Calculated properties

Formula & Symmetry & Case & Method & Remark & ²⁹Si isotropic hyperfine coupling constant [MHz] & ²⁹Si anisotropic hyperfine parameter b (with A∥ = a + 2b) [MHz] \\
\hline
4H-SiC & P63mc, No. 186 & phosphorus-fluorine pair (P_Si–F_i), 4H polytype, charge +1, spin 1/2, on the quasi-cubic site of Si, about C1 symmetry, nucleus: Si with 4 C at 1.83 to 1.88 Å, 1.83 Å from the atom with the most spin & DD-PBE0 on HSE06 geometries & this charge is never the stable one; the isotropic part lacks core polarization & 29.2 & 0.57 \\